HSE06 ΔSCF on r2SCAN+rVV10 geometries gives a surface C atom (bonded to 3 H, and to C of the adsorbate; 0.4 Å above the adsorbate-free surface's top heavy atom) beside reacted AlMe2Cl (split into CH3AlCl (on O) and C2H6 (with CH3 from the slab, with no bond to the surface)) on α-cristobalite SiO2(101) slab carrying 4.9 OCH3 per nm² of surface (coverage 0.61 per nm²) (remark: its lab check passed, but had no case like this; other products may be lower) a C 1s binding energy (referenced to the vacuum level of the adsorbate-free surface, calibrated to one measured line) of 288.71 eV.
HSE06 ΔSCF on r2SCAN+rVV10 geometries predicts that a C atom (bonded to H and 2 O) of intact adsorbed HCOOH on non-crystalline HfO2 carrying 6.7 fluorine atoms per nm² of surface (coverage 0.84 per nm²) (remark: its lab check passed, but had no case like this; one small patch, and a learned potential made the glass; the surface is metastable, as it has a lower form; at best metastable, as a reacted form is lower; a bond of the surface opens; less sure, as electrons probably drifted into a level that the hole pulls down) has a C 1s binding energy (referenced to the vacuum level of the adsorbate-free surface, calibrated to one measured line) of 295.45 eV.
HSE06 ΔSCF on r2SCAN+rVV10 geometries predicts that a C atom (in a molecule with no bond to the surface; bonded to 3 H and C; one of 4 alike) of intact adsorbed Si(OEt)4 on (0001)-oriented β-Si3N4 with surface concentrations of 6.0 × 10¹⁴ NH2/cm² and 6.0 × 10¹⁴ NH/cm² (coverage 0.67 per nm²) (remark: its lab check passed, but had no case like this) has a C 1s binding energy (referenced to the vacuum level of the adsorbate-free surface, calibrated to one measured line) of 289.76 eV.